Computed values

Ta2Nb5Pd in I4/mmm, neutral Nb antisite on the Pd site (NbPd), 32-site supercell by HSE06 => density of states within about 0.4 eV of the Fermi level 0.875 states/eV per atom